First-principles data

Crystal & Space group & System & Theory & Remark & Surface energy [J/m2] & experimental value \\
\hline
rock-salt HfC & Fm-3m & (001) surface, 11.6 Å film & RPBE & doubtful: it includes the strain energy of another functional's geometry & 1.64 & HfC (phase not stated): mean surface energy 2.13 J/m² (1723 K, multiphase equilibrium) \\
MgPb & C2/m & (100) surface, 21.9 Å film & DFT (LDA) & doubtful: it includes the strain energy of another functional's geometry & 0.46 & - \\
K$_4$NaCl$_5$ & No. 12 & (100) face, 19.1 Å thin film & PBE+D3(BJ) & doubtful: it includes the strain energy of another functional's geometry & 0.47 & - \\
GaAlNAs & No. 156 & (11-20) face, 7.0 Å thin film & DFT (LDA) & - & 0.25 & - \\
CuSn4 & Ccce & (110) surface, 11.1 Å film & DFT (LDA) & doubtful: it includes the strain energy of another functional's geometry & 0.63 & - \\
In2AsSb & P3m1 & (11-20) surface, 6.7 Å film & PET-OMAD-S (machine-learned potential) & - & 0.41 & - \\
TiVSi4 & P2/c & (001) surface, 5.8 Å film & DFT (PBE) & doubtful: it includes the strain energy of another functional's geometry & 2.00 & - \\
PtNiAl$_3$ & No. 156 & (11-20) face, 4.1 Å thin film & SevenNet-0 (machine-learned potential) & - & 1.28 & - \\
pyrite-type PtBi2 & Pa-3 & (001) surface, 10.1 Å film & DFT (PBEsol) & - & 0.62 & - \\
AgAl & R-3m & (11-20) surface, 7.4 Å film & PET-MAD-S 1.6 (machine-learned potential) & - & 1.05 & - \\
TiMoCS & No. 187 & (11-20) face, 4.8 Å thin film & DFT (PBE) & - & 1.66 & - \\
ω-titanium & - & (10-10) face, 9.0 Å thin film & RPBE & - & 1.92 & Ti (P63/mmc): mean surface energy 1.7 J/m² \\